First-principles data

r2SCAN run on orthorhombic MnFe5Ni6 (Cmmm, No. 65) finished: saturation magnetic polarisation J_s = 1.90 T, spin polarization at the Fermi level = -54 %
r²SCAN+rVV10 run on BiHgI (C2/m) finished: mean net atomic charge of Bi from Bader analysis = 0.28 e, mean net atomic charge of Hg from Bader analysis = 0.12 e, mean net atomic charge of I from Bader analysis = -0.40 e
r²SCAN+U+rVV10 run on CsPbMn2Cl8 (P-3) finished: average atomic basin volume of cesium from Bader analysis = 38.1 Å^3, average atomic basin volume of lead from Bader analysis = 20.9 Å^3, average atomic basin volume of manganese from Bader analysis = 13.7 Å^3, average atomic basin volume of chlorine from Bader analysis = 32.3 Å^3
r2SCAN run on Ca2Lu2Sn2O (I4/mmm) finished: L* = 70, a* (CIELAB colour) = -6, CIELAB b* = -4, metric chroma C*_ab = 7
r2SCAN run on LaAuZnAl2 (I-4m2) finished: ΔE_f = -0.62 eV atom⁻¹
r2SCAN run on monoclinic Na2EuIO6 (P21/c, No. 14) finished: computed E_g^dir = 0.53 eV, computed E_g^SOC = 0.43 eV
r²SCAN+rVV10 shifted to the HSE06 gap run on orthorhombic K2Se2S (Cmc21, No. 36) finished: refractive index in the long-wavelength limit = 2.18, high-frequency dielectric constant = 4.73, real part of the complex refractive index at 589 nm = 2.54, birefringence in the long-wavelength limit = 0.569, birefringence value (Δn) at λ = 589 nm = 0.985, energy at which direct absorption first reaches 1 per micrometre = 2.07 eV
r2SCAN run on Am5Ta2O12 (C2/m) finished: DOS at E_F with SOC = 0.55 per eV per atom
r2SCAN run on monoclinic Zr3Zn2Al4 (C2/m, No. 12) (remark: metallic, and in good metals electrons carry most of the heat) finished: Pugh ratio (K/G) = 1.34, longitudinal acoustic velocity = 6.56 km s⁻¹, transverse acoustic velocity = 4.01 km s⁻¹, average sound speed v_avg = 4.43 km s⁻¹, T_D = 507 K, κ_min = 1.2 W/m-K
r2SCAN run on orthorhombic CaHf2WO8 (Cmmm, No. 65) finished: energy above the convex hull = 117 meV per atom, cohesive energy = 7.01 eV atom⁻¹, ρ = 7.77 g/cm^3, ΔH_f (incl. SOC) = -3.214 eV atom⁻¹
r2SCAN run on trigonal NaCaGdF6 (P3, No. 143) finished: principal EFG component V_zz at the Na site = 1.45 ×10²¹ V/m², EFG asymmetry (Na) = 0.00, magnitude of C_Q(Na) = 3.65 MHz, Na NQR frequency ν_NQR (highest line) = 1.83 MHz, principal EFG component V_zz at the Ca site = -0.43 ×10²¹ V/m², EFG asymmetry (Ca) = 0.00
r²SCAN+rVV10 run on Ca8As5Se (I-4) finished: nearest-neighbour bond length d(Ca–As) = 2.93 Å, nearest-neighbour bond length d(Ca–Se) = 2.96 Å
r²SCAN+rVV10 run on hexagonal Na3Eu3Bi2Sb (P-62m, No. 189) finished: centroid of the occupied Bi 6p PDOS (E_VBM = 0) = -2.05 eV, number of 5s electrons per antimony atom in filled states = 1.6, centroid of the occupied Sb 5s PDOS (E_VBM = 0) = -9.08 eV, number of 5p electrons per antimony atom in filled states = 4.3, centroid of the occupied Sb 5p PDOS (E_VBM = 0) = -2.15 eV
r2SCAN run on ZrW2Mn9 (R-3m) finished: mean net atomic charge of Zr from Bader analysis = 1.50 e, mean net atomic charge of W from Bader analysis = -0.01 e, mean net atomic charge of Mn from Bader analysis = -0.16 e
r²SCAN+rVV10 run on hexagonal Ti3Te4 (P63/m, No. 176) finished: ΔE_f = -0.86 eV atom⁻¹
r2SCAN run on FeNi2CuN (P4/mmm) finished: total magnetic moment per atom = 0.00 μB per atom